Simulation summary

We ran r2SCAN + SOC on K₄GeO₄ (P1̄, No. 2) and found that its valence spin splitting is 0.00 meV, its valence spin splitting coefficient α is 0.00 eV Å, its conduction spin splitting is 0.00 meV and its conduction spin splitting coefficient α is 0.00 eV Å. When Ba2PdPoO6 (Fm-3m) is calculated with r2SCAN + SOC, the valence spin splitting is 0.00 meV, the valence spin splitting coefficient α is 0.00 eV Å, the conduction spin splitting is 0.00 meV and the conduction spin splitting coefficient α is 0.00 eV Å. We ran r2SCAN + SOC on Ac2Pa2O7 (Fd-3m) and found that its valence spin splitting is 0.00 meV, its valence spin splitting coefficient α is 0.00 eV Å, its conduction spin splitting is 0.00 meV and its conduction spin splitting coefficient α is 0.00 eV Å. We ran r2SCAN + SOC on RbNa₂AcCl₆ (R3, No. 146) and found that its valence spin splitting is 11 meV, its valence spin splitting coefficient α is 0.07 eV Å, its conduction spin splitting is 2 meV and its conduction spin splitting coefficient α is 0.12 eV Å. When C₂H₆N₆ (P2₁/c, No. 14) is calculated with r2SCAN + SOC, the valence spin splitting is 0.00 meV, the valence spin splitting coefficient α is 0.00 eV Å, the conduction spin splitting is 0.00 meV and the conduction spin splitting coefficient α is 0.00 eV Å. When C₅H₉N₃O₂ (P2₁/c, No. 14) is calculated with r2SCAN + SOC, the valence spin splitting is 0.00 meV, the valence spin splitting coefficient α is 0.00 eV Å, the conduction spin splitting is 0.00 meV and the conduction spin splitting coefficient α is 0.00 eV Å. When RaTaF₇ (P2₁/m, No. 11) is calculated with r2SCAN + SOC, the valence spin splitting is 0.00 meV, the valence spin splitting coefficient α is 0.00 eV Å, the conduction spin splitting is 0.00 meV and the conduction spin splitting coefficient α is 0.00 eV Å. We ran r2SCAN + SOC on Y₂OI₃ (C2/m, No. 12) and found that its valence spin splitting is 0.00 meV, its valence spin splitting coefficient α is 0.00 eV Å, its conduction spin splitting is 0.00 meV and its conduction spin splitting coefficient α is 0.00 eV Å. When K₃Be₂PaO₆ (P3̄m1, No. 164) is calculated with r2SCAN + SOC, the valence spin splitting is 0.00 meV, the valence spin splitting coefficient α is 0.00 eV Å, the conduction spin splitting is 0.00 meV and the conduction spin splitting coefficient α is 0.00 eV Å. We ran r2SCAN + SOC on YAuOS (P222₁, No. 17) and found that its valence spin splitting is 0.00 meV, its valence spin splitting coefficient α is 0.23 eV Å, its conduction spin splitting is 5 meV and its conduction spin splitting coefficient α is 0.20 eV Å. When NaAgZnCl4 (Imma) is calculated with r2SCAN + SOC, the valence spin splitting is 0.00 meV, the valence spin splitting coefficient α is 0.00 eV Å, the conduction spin splitting is 0.00 meV and the conduction spin splitting coefficient α is 0.00 eV Å. When Sr₂TiO(AsO₄)₂ (Cc, No. 9) is calculated with r2SCAN + SOC, the valence spin splitting is 0.00 meV and the conduction spin splitting is 0.00 meV. We ran r2SCAN + SOC on Na₂CaPbCl₈ (P2/m, No. 10) and found that its valence spin splitting is 0.00 meV, its valence spin splitting coefficient α is 0.00 eV Å, its conduction spin splitting is 0.00 meV and its conduction spin splitting coefficient α is 0.00 eV Å. We ran r2SCAN + SOC on LuZn3P3 (P63/mmc) and found that its valence spin splitting is 0.00 meV, its valence spin splitting coefficient α is 0.00 eV Å, its conduction spin splitting is 0.00 meV and its conduction spin splitting coefficient α is 0.00 eV Å. When Na₆Po₂O (P3̄m1, No. 164) is calculated with r2SCAN + SOC, the valence spin splitting is 0.00 meV, the valence spin splitting coefficient α is 0.00 eV Å, the conduction spin splitting is 0.00 meV and the conduction spin splitting coefficient α is 0.00 eV Å. When BaSiF₆ (R3̄m, No. 166) is calculated with r2SCAN + SOC, the valence spin splitting is 0.00 meV, the valence spin splitting coefficient α is 0.00 eV Å, the conduction spin splitting is 0.00 meV and the conduction spin splitting coefficient α is 0.00 eV Å.